Calculations on In4PBi2Sb (space group I-4) with PET-OMAD-S (machine-learned potential) yield a ΔEf of -0.02 eV per atom. Calculations on Pb8S5SeTe2 (space group P2/m) (+4.5% uniaxial strain parallel to [001]) with SOGGA11 yield a strain energy of 6.913 meV/atom and a uniaxial tensile stress (negative in compression) of 1.957 GPa.